transition state of the gas-phase ligand exchange Cu(hfac)(vtms) + AlH3 → CuH(vtms) + AlH2(hfac), singlet path, step 2 of 2; hfac: hexafluoroacetylacetonate, vtms: vinyltrimethylsilane, SiC5H12 by ωB97X-D3(BJ) => magnitude of the imaginary frequency 101 cm-1, Cu-Al distance (additional bond between the two reactants) 2.37 Å, Cu-Al Mayer bond order (additional bond between the two reactants) 0.45, Cu-H distance (additional bond between the two reactants) 1.71 Å, Cu-H Mayer bond order (additional bond between the two reactants) 0.35, total Hirshfeld charge on the first reactant's atoms 0.17 e
TS for the gas-phase reaction of HCl with SiH(OSiH3)3 to give H2 and SiCl(OSiH3)3, singlet path; second reactant: a molecular model of a hydride; surface modeled: silica by ωB97X-D3(BJ) => magnitude of the imaginary frequency 589 cm-1, H-Si distance (additional bond between the two reactants) 1.81 Å, H-Si Mayer bond order (additional bond between the two reactants) 0.23, total Hirshfeld charge on the first reactant's atoms -0.16 e
transition state of the gas-phase reaction Hf(N(CH3)2)3Cp + SiH(NH2)3 → HfH(N(CH3)2)2Cp + Si(NH2)3(N(CH3)2), singlet path, step 1 of 2; second reactant: a molecular model of a hydride on nitride; surface modeled: silicon nitride by ωB97X-D3(BJ) => magnitude of the imaginary frequency 56 cm-1, Hf-Si distance (additional bond between the two reactants) 3.38 Å, Hf-Si Mayer bond order (additional bond between the two reactants) 0.13, total Hirshfeld charge on the first reactant's atoms -0.01 e
first-order saddle point on the gas-phase potential energy surface for SiCl3(CH2CH2CH3) + SiF(OH)(OSiH3)2 → SiCl2(CH2CH2CH3)(OSiF(OSiH3)2) + HCl, singlet path; second reactant: a molecular model of a silanol beside a fluoride; surface modeled: silica by ωB97X-D3(BJ) => magnitude of the imaginary frequency 246 cm-1, total Hirshfeld charge on the first reactant's atoms -0.08 e